With r2SCAN, we obtain for AgPt2Mg3 (P4/mmm, tetragonal) a phonon-limited basal-plane resistivity at room temperature of 4.861 μΩ-cm, a phonon-limited resistivity along the c axis at room temperature of 3.990 μΩ-cm, an electron-phonon mass enhancement parameter λ of 0.182 and an electron MFP at room temperature of 30.69 nm.
With r2SCAN, we obtain for V2Zr4C3 (P31m, trigonal) (on the lattice of Nb4V2C3) a phonon-limited basal-plane resistivity at room temperature of 80.26 μΩ-cm, a phonon-limited resistivity along the c axis at room temperature of 73.14 μΩ-cm, an electron-phonon mass enhancement parameter λ of 0.552 and an electron MFP at room temperature of 2.503 nm.
Calculations on Sn2NiSrGe (I4mm, tetragonal) with r2SCAN yield a phonon-limited basal-plane resistivity at room temperature of 22.90 μΩ-cm, a phonon-limited resistivity along the c axis at room temperature of 25.97 μΩ-cm, an electron-phonon mass enhancement parameter λ of 0.316 and an electron MFP at room temperature of 9.716 nm.
With r2SCAN, we obtain for hexagonal RuScSi a phonon-limited basal-plane resistivity at room temperature of 441.7 μΩ-cm, a phonon-limited resistivity along the c axis at room temperature of 38.13 μΩ-cm, an electron-phonon mass enhancement parameter λ of 0.373 and an electron MFP at room temperature of 3.723 nm.
With r2SCAN, we obtain for Sc3TiSn2N2 (P3m1) a phonon-limited basal-plane resistivity at room temperature of 14.98 μΩ-cm, a phonon-limited resistivity along the c axis at room temperature of 90.58 μΩ-cm, an electron-phonon mass enhancement parameter λ of 0.277 and an electron MFP at room temperature of 8.758 nm.
With PBEsol, we obtain for YNbGa (P4/nmm) (on the lattice of YNbSi) a phonon-limited basal-plane resistivity at room temperature of 27.63 μΩ-cm, a phonon-limited resistivity along the c axis at room temperature of 75.10 μΩ-cm, an electron-phonon mass enhancement parameter λ of 0.407 and an electron MFP at room temperature of 4.768 nm.
With r2SCAN, we obtain for LaCu2Ga3 (P6/mmm) a phonon-limited basal-plane resistivity at room temperature of 16.44 μΩ-cm, a phonon-limited resistivity along the c axis at room temperature of 15.17 μΩ-cm, an electron-phonon mass enhancement parameter λ of 0.360 and an electron MFP at room temperature of 9.858 nm.
With PBEsol, we obtain for ZnLaRu2Ge2 (P4mm) (on the lattice of MgLaRu2Ge2) a phonon-limited basal-plane resistivity at room temperature of 90.43 μΩ-cm, a phonon-limited resistivity along the c axis at room temperature of 83.86 μΩ-cm, an electron-phonon mass enhancement parameter λ of 0.531 and an electron MFP at room temperature of 3.153 nm.
With r2SCAN, we obtain for NaSrBa2 (P4mm, tetragonal) (on the lattice of Ba2SrCa) a phonon-limited basal-plane resistivity at room temperature of 56.15 μΩ-cm, a phonon-limited resistivity along the c axis at room temperature of 87.74 μΩ-cm, an electron-phonon mass enhancement parameter λ of 0.420 and an electron MFP at room temperature of 5.538 nm.
Calculations on PtW4 (R-3m, rhombohedral) (on the lattice of V4Pt) with r2SCAN yield a phonon-limited basal-plane resistivity at room temperature of 24.55 μΩ-cm, a phonon-limited resistivity along the c axis at room temperature of 15.57 μΩ-cm, an electron-phonon mass enhancement parameter λ of 0.679 and an electron MFP at room temperature of 4.630 nm.
Calculations on ZrHfAsP (P63mc, hexagonal) with r2SCAN yield a phonon-limited basal-plane resistivity at room temperature of 22.64 μΩ-cm, a phonon-limited resistivity along the c axis at room temperature of 36.28 μΩ-cm, an electron-phonon mass enhancement parameter λ of 0.177 and an electron MFP at room temperature of 12.39 nm.
Calculations on CuZr4 (I4/mmm, tetragonal) (on the lattice of Zr4Ag) with PBEsol yield a phonon-limited basal-plane resistivity at room temperature of 64.91 μΩ-cm, a phonon-limited resistivity along the c axis at room temperature of 84.42 μΩ-cm, an electron-phonon mass enhancement parameter λ of 0.672 and an electron MFP at room temperature of 3.421 nm.
Calculations on Au3Al (R-3m) with PBEsol yield a phonon-limited basal-plane resistivity at room temperature of 10.09 μΩ-cm, a phonon-limited resistivity along the c axis at room temperature of 12.67 μΩ-cm, an electron-phonon mass enhancement parameter λ of 0.324 and an electron MFP at room temperature of 14.83 nm.
Calculations on SrGa3Si (I4mm) (on the lattice of SrAl3Si) with r2SCAN yield a phonon-limited basal-plane resistivity at room temperature of 16.62 μΩ-cm, a phonon-limited resistivity along the c axis at room temperature of 79.01 μΩ-cm, an electron-phonon mass enhancement parameter λ of 0.486 and an electron MFP at room temperature of 8.976 nm.
Calculations on Rh3La2Ge (R-3m, rhombohedral) (on the lattice of Y2Rh3Ge) with PBEsol yield a phonon-limited basal-plane resistivity at room temperature of 32.35 μΩ-cm, a phonon-limited resistivity along the c axis at room temperature of 16.58 μΩ-cm, an electron-phonon mass enhancement parameter λ of 0.429 and an electron MFP at room temperature of 5.795 nm.
Calculations on AgCu (R-3m) with r2SCAN yield a phonon-limited basal-plane resistivity at room temperature of 2.796 μΩ-cm, a phonon-limited resistivity along the c axis at room temperature of 3.226 μΩ-cm, an electron-phonon mass enhancement parameter λ of 0.217 and an electron MFP at room temperature of 27.75 nm.
With r2SCAN, we obtain for Y2MgB6 (P6/mmm, hexagonal) a phonon-limited basal-plane resistivity at room temperature of 56.40 μΩ-cm, a phonon-limited resistivity along the c axis at room temperature of 19.70 μΩ-cm, an electron-phonon mass enhancement parameter λ of 0.519 and an electron MFP at room temperature of 5.846 nm.
With r2SCAN, we obtain for La3Te2S (P-3m1, trigonal) a phonon-limited basal-plane resistivity at room temperature of 50.92 μΩ-cm, a phonon-limited resistivity along the c axis at room temperature of 38.42 μΩ-cm, an electron-phonon mass enhancement parameter λ of 0.453 and an electron MFP at room temperature of 4.315 nm.
Calculations on Al3GaLa (I4mm, tetragonal) with r2SCAN yield a phonon-limited basal-plane resistivity at room temperature of 24.87 μΩ-cm, a phonon-limited resistivity along the c axis at room temperature of 16.45 μΩ-cm, an electron-phonon mass enhancement parameter λ of 0.484 and an electron MFP at room temperature of 6.728 nm.
With r2SCAN, we obtain for Y2SiTe (I41/amd, tetragonal) (on the lattice of Y2SiSe) (remark: doubtful) a phonon-limited basal-plane resistivity at room temperature of 28.14 μΩ-cm, a phonon-limited resistivity along the c axis at room temperature of 24.56 μΩ-cm, an electron-phonon mass enhancement parameter λ of 0.108 and an electron MFP at room temperature of 23.32 nm.
Calculations on InNb3 (P4/mmm, tetragonal) with r2SCAN yield a phonon-limited basal-plane resistivity at room temperature of 24.97 μΩ-cm, a phonon-limited resistivity along the c axis at room temperature of 45.70 μΩ-cm, an electron-phonon mass enhancement parameter λ of 0.376 and an electron MFP at room temperature of 5.760 nm.
With PBEsol, we obtain for Zr2NbMoC3 (R3m) (on the lattice of Ta2NbMoC3) a phonon-limited basal-plane resistivity at room temperature of 25.71 μΩ-cm, a phonon-limited resistivity along the c axis at room temperature of 121.1 μΩ-cm, an electron-phonon mass enhancement parameter λ of 0.458 and an electron MFP at room temperature of 4.857 nm.
Calculations on PdSr3Ba (I4mm, tetragonal) with PBEsol (remark: doubtful) yield a phonon-limited basal-plane resistivity at room temperature of 51.40 μΩ-cm, a phonon-limited resistivity along the c axis at room temperature of 34.27 μΩ-cm, an electron-phonon mass enhancement parameter λ of 0.116 and an electron MFP at room temperature of 11.99 nm.
Calculations on ZnRuY2 (P4/mmm, tetragonal) with r2SCAN yield a phonon-limited basal-plane resistivity at room temperature of 21.06 μΩ-cm, a phonon-limited resistivity along the c axis at room temperature of 19.02 μΩ-cm, an electron-phonon mass enhancement parameter λ of 0.487 and an electron MFP at room temperature of 6.224 nm.